compound	symmetry	case	method	remark	result
δ-NbNi3	-	(001) slab, 13.5-Å-thick slab	DFT (r2SCAN)	-	mean distance to the nearest neighbour 2.476 Å; distance between the film's outermost nuclei 11.82 Å; shortest distance between two atoms 2.425 Å
NiNbGe2	#129	(101) slab, 10.1-Å-thick slab	DFT-PBEsol	-	mean distance to the nearest neighbour 2.476 Å; distance between the film's outermost nuclei 9.558 Å; shortest distance between two atoms 2.276 Å
In2B2As3Sb	#8	(010) slab, 9.3-Å-thick slab	DFT (r2SCAN)	-	mean distance to the nearest neighbour 2.241 Å; distance between the film's outermost nuclei 8.523 Å; shortest distance between two atoms 2.016 Å
Au6Ag5Sn	-	(010) thin film, t_film ≈ 9 Å, surface ∥ parent {11-20}_hex, Pd replacing the outermost Ag	DFT-PBEsol	-	mean distance to the nearest neighbour 2.741 Å; height between the outermost atoms 6.932 Å; distance from a replaced site to the nearest atom of the rest of the film 2.652 Å
Ag8In3	#12	(110) slab, 3.7-Å-thick slab	DFT (r2SCAN)	-	mean distance to the nearest neighbour 2.835 Å; distance between the film's outermost nuclei 3.286 Å; shortest distance between two atoms 2.800 Å
V3Mo	#225	(110) slab, 6.4-Å-thick slab	DFT (r2SCAN)	-	mean distance to the nearest neighbour 2.566 Å; distance between the film's outermost nuclei 4.239 Å; shortest distance between two atoms 2.539 Å
MgIn2	#189	(10-10) slab, 9.7-Å-thick slab	DFT (r2SCAN)	-	mean distance to the nearest neighbour 3.026 Å; distance between the film's outermost nuclei 8.103 Å; shortest distance between two atoms 3.002 Å
V9Cu	#65	(010) slab, 5.9-Å-thick slab	DFT (r2SCAN)	-	mean distance to the nearest neighbour 2.465 Å; distance between the film's outermost nuclei 3.954 Å; shortest distance between two atoms 2.408 Å
filled beta-Mn-type Mo3Pd2N	-	(001) slab, 6.8-Å-thick slab	DFT (r2SCAN)	-	mean distance to the nearest neighbour 2.217 Å; distance between the film's outermost nuclei 6.141 Å; shortest distance between two atoms 1.922 Å
MgGaAs	#5	(001) slab, 15.0-Å-thick slab	DFT (r2SCAN)	doubtful: the cell's symmetry or starting geometry may have kept it from a lower structure	mean distance to the nearest neighbour 2.560 Å; shortest distance between two atoms 2.519 Å
GST124	#166	(10-11) slab, 11.0-Å-thick slab	DFT-PBEsol	-	mean distance to the nearest neighbour 2.830 Å; distance between the film's outermost nuclei 10.75 Å; shortest distance between two atoms 2.709 Å
MgCd2S3	#36	(010) slab, 7.1-Å-thick slab	hybrid DFT (HSE06)	-	mean distance to the nearest neighbour 2.420 Å; distance between the film's outermost nuclei 5.272 Å; shortest distance between two atoms 2.341 Å
Zr3Co2Cu	P4/mmm	(110) surface, 4.5 Å film	DFT (r2SCAN)	-	mean distance to the nearest neighbour 2.481 Å; distance between the film's outermost nuclei 2.357 Å; shortest distance between two atoms 2.431 Å
Sc3IrO	#167	(10-10) slab, 7.0-Å-thick slab	DFT (r2SCAN)	-	mean distance to the nearest neighbour 2.210 Å; distance between the film's outermost nuclei 6.153 Å; shortest distance between two atoms 2.035 Å
KCN6O2	P-1	(010) surface, 12.1 Å film	hybrid DFT (HSE06)	-	mean distance to the nearest neighbour 1.433 Å; distance between the film's outermost nuclei 10.49 Å; shortest distance between two atoms 1.224 Å
Cs2IrCl4Br2	I4/mmm	(100) surface, 14.8 Å film	DFT (r2SCAN)	-	mean distance to the nearest neighbour 2.653 Å; distance between the film's outermost nuclei 14.58 Å; shortest distance between two atoms 2.331 Å